| crystal | symmetry | functional | density [g/cm3] | formation energy ΔE_cp relative to the most competing phases [meV atom⁻¹] | cohesive energy (E_coh) [eV/atom] | N(E_F) [per eV per atom] |
|---|---|---|---|---|---|---|
| calcium zinc silicide (Ca3ZnSi2) | P2_1/m, #11 | r²SCAN | 2.82 | 62 | 3.32 | 0.10 |